First-principles data

1. non-crystalline InGaZnO<sub>4</sub> formed by cooling at 3 kelvin per picosecond, Zn atom (bonded to 4 O; 3.68 Å from the defect) at an O vacancy (charge +2; the missing O was bonded to 2 In, 1 Ga and 1 Zn; nearest metals Zn at 2.0 Å, In at 2.4 Å, Ga at 2.6 Å, In at 2.8 Å and Zn at 3.2 Å): LAK on r2SCAN geometries (remark: such values missed their lab check; a learned potential made the glass) C_Q (e²qQ/h) of ⁶⁷Zn -20.7 MHz